We ran HSE06 on r2SCAN geometries on a Ga atom (bonded to 5 O; 2.50 Å from the defect) at interstitial H (charge +1; as a hydroxyl; nearest metals Ga at 2.5 Å, Ga at 2.6 Å, In at 2.7 Å, Ga at 3.2 Å and Ga at 3.4 Å) in amorphous In-Ga oxide (In:Ga = 1:5) (remark: such values missed their lab check; a learned potential made the glass; includes a lasting rearrangement of the glass) and found that its ⁷¹Ga quadrupole coupling C_Q (eQV_zz/h) is 13.4 MHz.
When a Ga atom (bonded to 6 O; 3.71 Å from the defect) at an O vacancy (charge +2; the missing O was bonded to 1 In and 2 Ga; nearest metals Ga at 1.7 Å, Ga at 2.0 Å, In at 2.5 Å, Ga at 3.0 Å and Ga at 3.0 Å) in amorphous In-Ga oxide (In:Ga = 1:2) is calculated with HSE06 on r2SCAN geometries (remark: such values missed their lab check; a learned potential made the glass), the ⁷¹Ga quadrupole coupling C_Q (eQV_zz/h) is -12.4 MHz.
When a Ga atom (bonded to 4 O; 3.82 Å from the defect) at an O vacancy holding one H (charge -1; as H on metal; the missing O was bonded to 1 Ga and 2 Zn; nearest metals Zn at 1.5 Å, Zn at 2.1 Å, Ga at 2.7 Å, Ga at 2.9 Å and Ga at 3.4 Å) in amorphous Ga-Zn-O with Ga:Zn = 1:1 is calculated with HSE06 on r2SCAN geometries (remark: such values missed their lab check; a learned potential made the glass; metals trap two of the electrons), the ⁷¹Ga quadrupole coupling C_Q (eQV_zz/h) is 15.0 MHz.
When a Ga atom (bonded to 5 O; 3.77 Å from the defect) at interstitial H (charge -1; as a hydroxyl; nearest metals Ga at 2.4 Å, Ga at 2.6 Å, Ga at 3.0 Å, Ga at 3.4 Å and Ga at 3.4 Å) in amorphous Ga2O3 (a-Ga2O3) is calculated with HSE06 on r2SCAN geometries (remark: such values missed their lab check; a learned potential made the glass; metals trap two of the electrons; includes a lasting rearrangement of the glass), the ⁷¹Ga quadrupole coupling C_Q (eQV_zz/h) is -29.3 MHz.
We ran r2SCAN on a Ga atom (bonded to 5 O at 1.81 to 2.20 Å) in In-Ga-Zn oxide (amorphous, 5:1:3 metal atomic ratio) (pristine, quenched model 6) (remark: such values missed their lab check; a learned potential made the glass; the sign means little, as η is near 1) and found that its ⁷¹Ga quadrupole coupling C_Q (eQV_zz/h) is -22.7 MHz and its EFG asymmetry parameter η is 0.91.
We ran HSE06 on r2SCAN geometries on a Ga atom (bonded to 4 O; 2.32 Å from the defect) at an O vacancy with two H 2.7 and 4.2 Å away (charge +2; as one H on metal and a hydroxyl; the missing O was bonded to 3 Ga; the metals nearest to the vacant site are Ga at 2.0 Å, Ga at 2.1 Å, Ga at 2.4 Å, Ga at 2.8 Å and Ga at 3.4 Å) in amorphous Ga-Zn-O with Ga:Zn = 5:1 (remark: such values missed their lab check; a learned potential made the glass) and found that its ⁷¹Ga quadrupole coupling C_Q (eQV_zz/h) is -15.3 MHz.
We ran LAK on r2SCAN geometries on a Ga atom (with a share of the trapped electrons; neighbours O at 1.85, 1.85 and 1.91 Å; nearest metal Zn at 2.72 Å; 1.6 Å from the defect) at an O vacancy (charge 0; the missing O was bonded to 1 In, 1 Ga and 1 Zn; nearest metals Ga at 1.6 Å, In at 1.6 Å, Zn at 2.0 Å, In at 3.3 Å and Zn at 3.4 Å) in In-Ga-Zn oxide (amorphous, 2:1:2 metal atomic ratio) (remark: such values missed their lab check; a learned potential made the glass) and found that its ⁷¹Ga quadrupole coupling C_Q (eQV_zz/h) is 11.0 MHz and its EFG asymmetry parameter η is 0.70.
We ran r2SCAN on a Ga atom (bonded to 4 O; 3.75 Å from the defect) at an O vacancy (charge +2; the missing O was bonded to 2 Ga and 1 Zn; nearest metals Zn at 2.4 Å, Ga at 2.5 Å, Ga at 2.8 Å, Ga at 2.9 Å and Zn at 3.3 Å) in amorphous Ga-Zn oxide (Ga:Zn = 2:1) (remark: such values missed their lab check; a learned potential made the glass) and found that its ⁷¹Ga quadrupole coupling C_Q (eQV_zz/h) is 14.9 MHz and its EFG asymmetry parameter η is 0.38.
When a Ga atom (bonded to 5 O; 3.63 Å from the defect) at an O vacancy holding one H (charge +1; as H on metal; the missing O was bonded to 1 Ga and 2 Zn; nearest metals Ga at 1.7 Å, Zn at 1.9 Å, Zn at 3.3 Å, Zn at 3.3 Å and Ga at 3.3 Å) in amorphous Ga-Zn-O with Ga:Zn = 1:2 is calculated with LAK on r2SCAN geometries (remark: such values missed their lab check; a learned potential made the glass), the ⁷¹Ga quadrupole coupling C_Q (eQV_zz/h) is -11.2 MHz.
When a Ga atom (bonded to 4 O; 3.40 Å from the defect) at interstitial H (charge -1; as H on metal; nearest metals Ga at 1.6 Å, Zn at 2.7 Å, Ga at 3.1 Å, Ga at 3.2 Å and Zn at 3.3 Å) in In-Ga-Zn oxide (amorphous, 1:4:1 metal atomic ratio) is calculated with HSE06 on r2SCAN geometries (remark: such values missed their lab check; a learned potential made the glass; usually not the lowest form at this charge), the ⁷¹Ga quadrupole coupling C_Q (eQV_zz/h) is -14.6 MHz.
We ran r2SCAN on a Ga atom (bonded to 4 O; 3.55 Å from the defect) at an O vacancy (charge +2; the missing O was bonded to 1 In, 1 Ga and 2 Zn; nearest metals Ga at 1.9 Å, Zn at 2.3 Å, Zn at 2.3 Å, In at 2.8 Å and Zn at 3.4 Å) in amorphous In-Ga-Zn oxide (In:Ga:Zn = 1:3:2) (remark: such values missed their lab check; a learned potential made the glass) and found that its ⁷¹Ga quadrupole coupling C_Q (eQV_zz/h) is -13.8 MHz and its EFG asymmetry parameter η is 0.86.
We ran r2SCAN on a Ga atom (bonded to 4 O; 3.02 Å from the defect) at interstitial H (charge -1; as H on metal; nearest metals In at 1.8 Å, In at 2.2 Å, Ga at 3.0 Å, Zn at 3.6 Å and In at 3.7 Å) in In-Ga-Zn oxide (amorphous, 3:2:1 metal atomic ratio) (remark: such values missed their lab check; a learned potential made the glass; usually not the lowest form at this charge; includes a lasting rearrangement of the glass) and found that its ⁷¹Ga quadrupole coupling C_Q (eQV_zz/h) is -22.5 MHz and its EFG asymmetry parameter η is 0.29.
We ran HSE06 on r2SCAN geometries on a Ga atom (neighbours O at 1.89, 1.90, 1.92, 1.93 and 1.94 Å; nearest metal Ga at 3.03 Å; 2.58 Å from the defect) at interstitial H (charge +1; as a hydroxyl; nearest metals Ga at 2.3 Å, Ga at 2.6 Å, In at 2.7 Å, Ga at 2.8 Å and In at 3.0 Å) in In-Ga-Zn oxide (amorphous, 1:2:1 metal atomic ratio) (remark: such values missed their lab check; a learned potential made the glass) and found that its ⁷¹Ga quadrupole coupling C_Q (eQV_zz/h) is 17.1 MHz and its EFG asymmetry parameter η is 0.08.
When a Ga atom (bonded to 4 O; 3.83 Å from the defect) at an O vacancy holding one H (charge +1; as H on metal; the missing O was bonded to 2 In and 2 Zn; nearest metals Zn at 2.0 Å, In at 2.1 Å, In at 2.1 Å, Ga at 3.7 Å and Ga at 3.7 Å) in In-Ga-Zn oxide (amorphous, 5:1:6 metal atomic ratio) is calculated with HSE06 on r2SCAN geometries (remark: such values missed their lab check; a learned potential made the glass; includes a lasting rearrangement of the glass), the ⁷¹Ga quadrupole coupling C_Q (eQV_zz/h) is 12.5 MHz.
We ran r2SCAN on a Ga atom (with a share of the trapped electrons; neighbours O at 1.89, 1.93 and 1.94 Å; nearest metal Zn at 2.36 Å; 2.61 Å from the defect) at interstitial H (charge -1; as a hydroxyl; nearest metals Zn at 2.4 Å, Ga at 2.4 Å, Ga at 2.6 Å, Ga at 2.8 Å and Zn at 3.1 Å) in In-Ga-Zn oxide (amorphous, 1:3:6 metal atomic ratio) (remark: such values missed their lab check; a learned potential made the glass; metals trap two of the electrons, and in HSE06 such forms are almost never as stable as charge +1) and found that its ⁷¹Ga quadrupole coupling C_Q (eQV_zz/h) is -26.3 MHz and its EFG asymmetry parameter η is 0.18.
We ran r2SCAN on a Ga atom (bonded to 4 O; 3.99 Å from the defect) at an O vacancy (charge 0; the missing O was bonded to 1 In, 1 Ga and 2 Zn; nearest metals Zn at 1.6 Å, Zn at 1.6 Å, In at 2.0 Å, Ga at 2.3 Å and Zn at 3.3 Å) in In-Ga-Zn oxide (amorphous, 2:1:3 metal atomic ratio) (remark: such values missed their lab check; a learned potential made the glass) and found that its ⁷¹Ga quadrupole coupling C_Q (eQV_zz/h) is 13.2 MHz and its EFG asymmetry parameter η is 0.79.
When a Ga atom (bonded to 4 O at 1.81 to 1.86 Å) (the 2nd highest in coupling of 3 such) in amorphous In-Ga oxide (In:Ga = 3:1) (defect-free, quenched sample 7) is calculated with HSE06 on r2SCAN geometries (remark: such values missed their lab check; a learned potential made the glass), the ⁷¹Ga quadrupole coupling C_Q (eQV_zz/h) is -10.6 MHz.
We ran HSE06 on r2SCAN geometries on a Ga atom (bonded to 5 O; 2.72 Å from the defect) at an O vacancy with one H 2.1 Å away (charge -1; as H on metal; the missing O was bonded to 2 Ga and 1 Zn; the metals nearest to the vacant site are Ga at 1.6 Å, Zn at 1.9 Å, Ga at 1.9 Å, Ga at 2.7 Å and Zn at 3.4 Å) in In-Ga-Zn oxide (amorphous, 2:1:1 metal atomic ratio) (remark: such values missed their lab check; a learned potential made the glass; it may ionize in a larger cell; metals trap two of the electrons, and in HSE06 such forms are almost never as stable as charge +1) and found that its ⁷¹Ga quadrupole coupling C_Q (eQV_zz/h) is 9.5 MHz.
When a Ga atom (neighbours O at 1.82, 1.85 and 1.91 Å; H at 1.63 Å; nearest metal In at 3.09 Å; 1.63 Å from the defect) at an O vacancy holding one H (charge +1; as H on metal; the missing O was bonded to 2 In and 1 Ga; nearest metals Ga at 2.0 Å, In at 2.3 Å, In at 2.7 Å, Zn at 3.7 Å and Ga at 3.8 Å) in In-Ga-Zn oxide (amorphous, 10:1:1 metal atomic ratio) is calculated with r2SCAN (remark: such values missed their lab check; a learned potential made the glass), the ⁷¹Ga quadrupole coupling C_Q (eQV_zz/h) is 18.9 MHz and the EFG asymmetry parameter η is 0.23.
When a Ga atom (bonded to 5 O at 1.83 to 2.00 Å) in In-Ga-Zn oxide (amorphous, 2:3:1 metal atomic ratio) (pristine, quenched model 6) is calculated with HSE06 on r2SCAN geometries (remark: such values missed their lab check; a learned potential made the glass), the ⁷¹Ga quadrupole coupling C_Q (eQV_zz/h) is -11.0 MHz.